Computed values

formula; symmetry; case; theory; result
Ba2Cu2ThSe5; C2/m; -; r2SCAN+rVV10; "modulus of rigidity (G) 28 GPa; tensile modulus 70 GPa"
CuIn2AsTe2; Cc; -; HSE06 hybrid DFT; "theoretical min. direct gap 0.69 eV; theoretical band gap with SOC 0.52 eV; theoretical density 5.76 g/cm3; ΔE vs. competing phases 22 meV/atom"
As2OS2; P-1; -; derived from AMSET without the carriers' screening of phonons (r2SCAN's bands fitted to HSE06's, with spin-orbit coupling), and from the phonons' Boltzmann equation (r2SCAN+rVV10); peak n-type ZT at 600 K with the lattice thermal conductivity scaled from 300 K 0.282
Ca2PtO4; Cmmm; (010) slab; r2SCAN meta-GGA; surface energy σ 1.19 J m⁻²
In5P3S3; Cm; temperature: 300; Boltzmann equation in PET-MAD, on a structure that the potential relaxed and DFT didn't; "average lattice thermal conductivity at 300 K from the Boltzmann transport equation with a machine-learned potential 9.59 W/(m·K); lattice thermal conductivity along the most conductive direction at 300 K from the Boltzmann transport equation with a machine-learned potential 10.93 W/(m·K); κ_L along the lowest-κ direction at 300 K (MLIP, BTE) 8.43 W/(m·K); ratio of κ_L along the most conductive direction to that along the least conductive at 300 K (Boltzmann transport, ML interatomic potential) 1.30; Tr(κ_L)/3 of the isotope-pure crystal at 300 K from the phonon Boltzmann equation with an ML interatomic potential 9.61 W/(m·K); average phonon linewidth-to-frequency ratio at 300 K from the Boltzmann transport equation with a machine-learned interatomic potential 1.05 %"
Hf3BeN; Cmcm; -; r2SCAN, from the Fermi surface; average Drude plasma frequency 3.75 eV
K2Mg3SiP4; Ibam; -; HSE06 hybrid DFT; theoretical band-gap energy 2.26 eV
Hf3Ti2Al3; P63/mcm; (11-22) slab; r2SCAN meta-GGA; surface energy σ 2.02 J m⁻²
PtInGe; P4/nmm; (100) slab; r2SCAN+rVV10; work function φ 4.62 eV
La2ReO5; I4/m; -; r2SCAN meta-GGA; ion-clamped dielectric constant (r²SCAN) 4.92
TaNi6In; P63/mmc; -; r2SCAN meta-GGA; magnetization M 0.00 μ_B/atom
Li4SnSe4; Pnma; -; TASK; theoretical direct–fundamental bandgap difference (TASK) 0.11 eV